DFT results

Calculations on B2 IrAl with LDA (remark: doubtful) yield a density of states within about 0.4 eV of the Fermi level of 0.379 states/eV per atom.
Calculations on Cd on the Pd site (site 2 of 2) in D022 TaPd3 in #139 (1 out of 27) with PBEsol yield a density of states within about 0.4 eV of the Fermi level of 0.413 states/eV per atom.